DFT results

compound, symmetry, system, method, remark, result
4H-SiC, P63mc, "V migration by the interstitial mechanism, path: the lowest for long-range travel within one plane, charge +2", r2SCAN, not checked against measurements, migration barrier 3.36 eV; activation volume for migration (positive when the barrier increases with pressure) 4.8 Å³
Mo(CO)6 on OH-terminated hexagonal La2O3(0001) with 10.0 OH per square nanometre, -, molecularly adsorbed at 0.83 per nm², r2SCAN+rVV10, "one of several forms of this termination; the surface is metastable, as it has a lower form; a bond of the surface opens", E_def(surface) 2.79 eV; adsorbate distortion energy 2.20 eV; interaction energy of adsorbate and substrate frozen in their adsorbed geometries -6.32 eV; nonlocal vdW term of the adsorption energy -0.58 eV
clean (0001) face of Al2O3 in the alpha phase, -, "B atom (bonded to 3 F, and to O of the surface) of intact adsorbed BF3, areal coverage of 0.73 per square nanometer", PBEsol ΔSCF on r2SCAN+rVV10 geometries, "not checked against measurements; partly dissociated, with a bond stretched by over 18%", XPS chemical shift of B 1s vs. B bonded to 3 F in BF3(g) -3.18 eV
rutile TiO2 with 2 Al_Ti and 1 V_O per 8-f.u. cell, -, "lowest-energy configuration found, (001) film under +2% biaxial strain, space group Cm, ideal rutile axes with a ≤ b", LDA, not checked against measurements, unit-cell edge length a 4.594 angstrom; lattice constant b 4.594 angstrom; lattice parameter c 2.891 angstrom; V_cell/Z 30.50 Å³; maximum lattice angle deviation from 90° 1.7 °
InGaZnO4 (IGZO), P2/m, "Li–Hf defect pair (Li_{Zn}–Hf_{In}), cation-ordered supercell, global-minimum configuration found per charge state", DD-r2SCAN, the supercell may bias an open shell's anisotropy; not checked against measurements, "lowest of the three principal elastic dipole components, charge +1, Fermi level pinned to the VBM (positive = lattice dilation) -2.6 eV; middle eigenvalue of the elastic dipole tensor, charge state +1, EF at the valence band maximum (positive for lattice expansion) -0.5 eV; largest elastic dipole eigenvalue at charge +1, Fermi energy at the valence-band maximum (positive if the lattice expands) 0.4 eV"
Rh (metallic rhodium), Fm-3m, under [100] uniaxial compressive stress, r2SCAN, past the first instability in r2SCAN, transverse strain ε_[010] under an applied compressive strain of 12% 5.4 %; transverse strain ε_[010] under an applied compressive strain of 13% 6.1 %; transverse strain ε_[010] under an applied compressive strain of 14% 6.9 %
quartz (silicon dioxide), P3221, "P–F defect pair (P_{Si}–F_{O}), charge -1, spin 1/2, about C1 symmetry, nucleus: Si with 3 O at 1.67 to 1.71 Å, 1 F at 1.69 Å and 1 P at 2.47 Å, 2.47 Å from the atom with the most spin", HSE06, this charge is never the stable one; the isotropic part lacks core polarization, weakest principal silicon-29 hyperfine coupling -508 MHz; median-magnitude eigenvalue of A(²⁹Si) -508 MHz; largest-magnitude principal component of A(²⁹Si) -586 MHz
"hydroxylated monoclinic HfO2(-111), with 2.3 terminal OH and 2.3 bridging OH per nm²", -, "reaction OH* + EtSH → SEt* + H2O (surface group's replacement), 1.31 nm² cell", rev-vdW-DF2//r2SCAN+rVV10, not checked against measurements; the barrier may be largely the molecule's release from another site, "ΔE‡ (from the adsorbed state) 0.34 eV; saddle-point energy relative to the separated reactants -0.63 eV; reverse activation energy from the adsorbed products 0.21 eV; energetic span δE, max(Ej − Ei) with state j after state i, desorption included 1.08 eV"
a free-standing (110) film of 11 cation layers cut from zinc blende (F-43m) GaN, -, "indexed on a 4.5 × 4.5 × 4.5 Å cell, bare", one-shot HSE06 on r2SCAN+rVV10 orbitals and geometries, not checked against measurements, E_surf (mean of both faces) 1.94 J/m²; total energy with respect to the bulk wurtzite structure (space group P63mc) 332.9 meV per cation; energy of the crystal that it was cut from relative to the bulk wurtzite (P63mc) phase 17.9 meV per cation
bare molybdenum(110), -, "reaction MoF6 → MoF4* + F* + F* (in which further bonds part too), slab cell with a surface area of 1.12 nm²", r2SCAN+rVV10, this method missed its lab check on barriers, barrier height measured from the adsorbed state 0.01 eV; ETS − E(separated reactants) -3.38 eV
β-Si3N4(0001) functionalized with NH2 at 6.0/nm² and NH at 6.0/nm², -, "band of the antisymmetric C-H stretch of CH3 bonded to N (2 modes per cell) at the reacting site after the step N-H* + SiMe3(NMe2) → N-SiMe2(NMe2)* + CH4, A_cell = 1.5 nm²", r2SCAN+rVV10, such values missed their lab check in r2SCAN+rVV10; the product may have lower forms, harmonic frequency ω of the band's lowest-frequency mode 3099 cm^-1; ω_harm (highest mode of the band) 3107 cm^-1; harmonic wavenumber for polarization perpendicular to the surface 3107 cm^-1; harmonic IR band position for light polarized parallel to the surface 3102 cm^-1
"anatase TiO2(101), initially without adsorbates, modified by swapping 5.2 O per square nanometre for 2 Br apiece", -, "reaction O(surface) + Br2(g) → 2 Br(surface) + 1/2 O2(g), A = 1.16 nm² per surface cell", RPBE//r2SCAN+rVV10, "not checked against measurements; a rebuilt layer, which a real surface needn't reach", mean reaction energy between zero coverage and this coverage 1.31 eV